DFT results

GLLB-SC gives marcasite-type OsP2 (Pnnm) a directionally averaged hole effective mass (harmonic mean) of 0.392 m₀.